{"compound": "Mn2MoGeN", "space_group": "P4/mmm", "method": "r2SCAN meta-GGA", "mean Bader basin volume (Mo) [Å³]": 14.5, "mean Bader basin volume (Mn) [Å³]": 10.7, "mean Bader basin volume (Ge) [Å³]": 18.5, "mean Bader basin volume (N) [Å³]": 8.8}
{"compound": "CuCaSi2", "space_group": "P21/m", "method": "r2SCAN meta-GGA", "mean Bader basin volume (Ca) [Å³]": 13.2, "mean Bader basin volume (Cu) [Å³]": 15.8, "mean Bader basin volume (Si) [Å³]": 20.8}
{"compound": "SnCu2NaF8", "space_group": "Cmmm", "method": "r2SCAN+U", "mean Bader basin volume (Na) [Å³]": 7.8, "mean Bader basin volume (Cu) [Å³]": 11.1, "mean Bader basin volume (Sn) [Å³]": 9.4, "mean Bader basin volume (F) [Å³]": 14.9}
{"compound": "CuMnTi2", "space_group": "Fm-3m", "method": "r2SCAN meta-GGA", "mean Bader basin volume (Ti) [Å³]": 10.3, "mean Bader basin volume (Mn) [Å³]": 17.5, "mean Bader basin volume (Cu) [Å³]": 16.1}
{"compound": "NbNiRuRh", "space_group": "Pmmm", "method": "r2SCAN meta-GGA", "mean Bader basin volume (Nb) [Å³]": 12.0, "mean Bader basin volume (Ni) [Å³]": 11.7, "mean Bader basin volume (Ru) [Å³]": 15.5, "mean Bader basin volume (Rh) [Å³]": 15.7}
{"compound": "AlSm2Ge6", "space_group": "C2/m", "method": "r2SCAN meta-GGA", "mean Bader basin volume (Sm) [Å³]": 19.4, "mean Bader basin volume (Al) [Å³]": 8.4, "mean Bader basin volume (Ge) [Å³]": 23.2}
{"compound": "C16H12Cl3FeN2O2", "space_group": "P-1", "method": "r2SCAN+rVV10", "mean Bader basin volume (N) [Å³]": 12.4, "mean Bader basin volume (H) [Å³]": 6.4, "mean Bader basin volume (Fe) [Å³]": 8.5, "mean Bader basin volume (C) [Å³]": 9.4, "mean Bader basin volume (O) [Å³]": 13.5, "mean Bader basin volume (Cl) [Å³]": 32.2}
{"compound": "AgPtSb", "space_group": "F-43m", "method": "r2SCAN meta-GGA", "mean Bader basin volume (Pt) [Å³]": 21.7, "mean Bader basin volume (Ag) [Å³]": 18.6, "mean Bader basin volume (Sb) [Å³]": 22.7}
{"compound": "VTeSe4", "space_group": "P-1", "method": "r2SCAN+rVV10", "mean Bader basin volume (V) [Å³]": 9.4, "mean Bader basin volume (Te) [Å³]": 35.5, "mean Bader basin volume (Se) [Å³]": 26.2}
{"compound": "Ca3Ni3Ga8", "space_group": "Immm", "method": "r2SCAN meta-GGA", "mean Bader basin volume (Ca) [Å³]": 13.4, "mean Bader basin volume (Ni) [Å³]": 16.2, "mean Bader basin volume (Ga) [Å³]": 19.5}
{"compound": "VKH2Cl8", "space_group": "P-1", "method": "r2SCAN+rVV10", "mean Bader basin volume (K) [Å³]": 21.9, "mean Bader basin volume (V) [Å³]": 7.7, "mean Bader basin volume (H) [Å³]": 3.5, "mean Bader basin volume (Cl) [Å³]": 29.9}
{"compound": "C10H8Er2N4O14S", "space_group": "C2/c", "method": "r2SCAN+rVV10", "mean Bader basin volume (Er) [Å³]": 12.1, "mean Bader basin volume (C) [Å³]": 7.5, "mean Bader basin volume (O) [Å³]": 15.7, "mean Bader basin volume (N) [Å³]": 13.8, "mean Bader basin volume (H) [Å³]": 2.9, "mean Bader basin volume (S) [Å³]": 3.5}
{"compound": "calcium sulphite", "space_group": "P21/c", "method": "r2SCAN meta-GGA", "mean Bader basin volume (Ca) [Å³]": 11.9, "mean Bader basin volume (S) [Å³]": 10.7, "mean Bader basin volume (O) [Å³]": 14.3}
{"compound": "Ba2RhC2", "space_group": "P-3m1", "method": "r2SCAN meta-GGA", "mean Bader basin volume (Ba) [Å³]": 29.2, "mean Bader basin volume (Rh) [Å³]": 29.8, "mean Bader basin volume (C) [Å³]": 14.8}
{"compound": "Bi4As2S3", "space_group": "P-3m1", "method": "r2SCAN+rVV10", "mean Bader basin volume (Bi) [Å³]": 24.2, "mean Bader basin volume (As) [Å³]": 27.5, "mean Bader basin volume (S) [Å³]": 28.5}
{"compound": "NiCo2", "space_group": "C2/m", "method": "r2SCAN meta-GGA", "mean Bader basin volume (Co) [Å³]": 10.6, "mean Bader basin volume (Ni) [Å³]": 10.8}
{"compound": "Ga12Bi2Sr6O27", "space_group": "R3", "method": "r2SCAN meta-GGA", "mean Bader basin volume (Sr) [Å³]": 17.3, "mean Bader basin volume (Bi) [Å³]": 21.3, "mean Bader basin volume (Ga) [Å³]": 9.0, "mean Bader basin volume (O) [Å³]": 16.1}
{"compound": "C12H13NO5", "space_group": "P21", "method": "r2SCAN+rVV10", "mean Bader basin volume (C) [Å³]": 8.6, "mean Bader basin volume (H) [Å³]": 6.2, "mean Bader basin volume (O) [Å³]": 14.6, "mean Bader basin volume (N) [Å³]": 14.7}
{"compound": "Ru3Sc3GeP2", "space_group": "P-62m", "method": "r2SCAN meta-GGA", "mean Bader basin volume (Sc) [Å³]": 10.0, "mean Bader basin volume (Ru) [Å³]": 18.5, "mean Bader basin volume (Ge) [Å³]": 14.0, "mean Bader basin volume (P) [Å³]": 19.4}
{"compound": "IrPdAgF6", "space_group": "P42nm", "method": "r2SCAN meta-GGA", "mean Bader basin volume (Ag) [Å³]": 18.3, "mean Bader basin volume (Pd) [Å³]": 16.8, "mean Bader basin volume (Ir) [Å³]": 14.2, "mean Bader basin volume (F) [Å³]": 13.4}
{"compound": "Ca2Pd2Si", "space_group": "C2/c", "method": "r2SCAN meta-GGA", "mean Bader basin volume (Ca) [Å³]": 14.3, "mean Bader basin volume (Pd) [Å³]": 26.2, "mean Bader basin volume (Si) [Å³]": 23.0}
{"compound": "Y5HfN6", "space_group": "C2/m", "method": "r2SCAN meta-GGA", "mean Bader basin volume (Y) [Å³]": 12.9, "mean Bader basin volume (Hf) [Å³]": 11.5, "mean Bader basin volume (N) [Å³]": 15.3}
{"compound": "Ir4MnY2Ge3", "space_group": "P-4m2", "method": "r2SCAN meta-GGA", "mean Bader basin volume (Y) [Å³]": 15.0, "mean Bader basin volume (Mn) [Å³]": 11.8, "mean Bader basin volume (Ir) [Å³]": 22.8, "mean Bader basin volume (Ge) [Å³]": 14.6}
{"compound": "PaIBr6", "space_group": "C2/m", "method": "r2SCAN+rVV10", "mean Bader basin volume (Pa) [Å³]": 19.1, "mean Bader basin volume (I) [Å³]": 46.3, "mean Bader basin volume (Br) [Å³]": 38.1}